First-principles data

| compound | system | theory | remark | result |
|---|---|---|---|---|
| the gas-phase reaction CoCp(CO)(SMe2) → CoCp(CO) + Me2S | - | r2SCAN-D4//PBE0-D3(BJ) | this method missed its lab check; a ground state's spin is unsure | BDE at 298 K 109.5 kJ/mol |
| Ca-Ta co-doped wurtzite GaN with 25% Ca and 12.5% Ta on the cation sites | unstressed, disorder represented by a single Ga₃₀Ca₁₂Ta₆N₄₈ quasirandom cell | LDA | not checked against measurements | longitudinal sound velocity v_33^D 5.26 km s⁻¹ |